Computed values

Cs2AuTl (Fm-3m)
functional: PBE
net moment: 0.00 μB per atom

Na5Au3O2 (P4/mmm)
functional: r2SCAN
net moment: 0.00 μB per atom

Li2VO3Cl (P21/m)
functional: r2SCAN+rVV10
net moment: 0.00 μB per atom

RbCrF4 (P4/mbm)
functional: r2SCAN
net moment: 0.00 μB per atom